Crystal, Symmetry, Method, Result
orthorhombic AuSnZnZr, Pmmm, r²SCAN, "plasma frequency ω_p 4.77 eV; rms electron group velocity at E_F 7.11 ×10⁵ m/s; product of electrical resistivity ρ and carrier mean free path λ 16.4 ×10⁻¹⁶ Ω m²; ω_p,min 4.19 eV; largest principal value of ω_p 5.16 eV; product of bulk resistivity and mean free path (ρ_0λ) along the optimal axis 13.6 ×10⁻¹⁶ Ω m²"
cubic CuHfZnZr, F-43m, r²SCAN, plasma frequency ω_p 3.33 eV; rms electron group velocity at E_F 3.06 ×10⁵ m/s; product of electrical resistivity ρ and carrier mean free path λ 14.6 ×10⁻¹⁶ Ω m²
Zr3PtAu2Al3, P-62m, r²SCAN, "plasma frequency ω_p 2.48 eV; rms electron group velocity at E_F 3.71 ×10⁵ m/s; product of electrical resistivity ρ and carrier mean free path λ 30.6 ×10⁻¹⁶ Ω m²; ω_p,min 2.04 eV; largest principal value of ω_p 3.17 eV; product of bulk resistivity and mean free path (ρ_0λ) along the optimal axis 19.4 ×10⁻¹⁶ Ω m²"
tetragonal MnPt6Sb, P4/mmm, r²SCAN, "plasma frequency ω_p 2.76 eV; rms electron group velocity at E_F 3.16 ×10⁵ m/s; product of electrical resistivity ρ and carrier mean free path λ 22.7 ×10⁻¹⁶ Ω m²; ω_p,min 1.71 eV; largest principal value of ω_p 3.16 eV; product of bulk resistivity and mean free path (ρ_0λ) along the optimal axis 17.8 ×10⁻¹⁶ Ω m²"
Ca3Ni6PtB2, R-3m, r²SCAN, "plasma frequency ω_p 2.18 eV; rms electron group velocity at E_F 3.71 ×10⁵ m/s; product of electrical resistivity ρ and carrier mean free path λ 41.5 ×10⁻¹⁶ Ω m²; ω_p,min 1.81 eV; largest principal value of ω_p 2.78 eV; product of bulk resistivity and mean free path (ρ_0λ) along the optimal axis 27.6 ×10⁻¹⁶ Ω m²"
monoclinic Ni7Pt5, P2, r²SCAN, "plasma frequency ω_p 4.78 eV; rms electron group velocity at E_F 3.79 ×10⁵ m/s; product of electrical resistivity ρ and carrier mean free path λ 9.96 ×10⁻¹⁶ Ω m²; ω_p,min 4.12 eV; largest principal value of ω_p 5.49 eV; product of bulk resistivity and mean free path (ρ_0λ) along the optimal axis 8.46 ×10⁻¹⁶ Ω m²"
monoclinic CuEuO6Se2, C2/c, r²SCAN+U, "plasma frequency ω_p 0.55 eV; rms electron group velocity at E_F 0.44 ×10⁵ m/s; product of electrical resistivity ρ and carrier mean free path λ 92.2 ×10⁻¹⁶ Ω m²; ω_p,min 0.18 eV; largest principal value of ω_p 0.86 eV; product of bulk resistivity and mean free path (ρ_0λ) along the optimal axis 42.2 ×10⁻¹⁶ Ω m²"
tetragonal HfSn2Zr9, P4/mmm, r²SCAN, "plasma frequency ω_p 2.66 eV; rms electron group velocity at E_F 2.39 ×10⁵ m/s; product of electrical resistivity ρ and carrier mean free path λ 18.7 ×10⁻¹⁶ Ω m²; ω_p,min 2.56 eV; largest principal value of ω_p 2.84 eV; product of bulk resistivity and mean free path (ρ_0λ) along the optimal axis 18.6 ×10⁻¹⁶ Ω m²"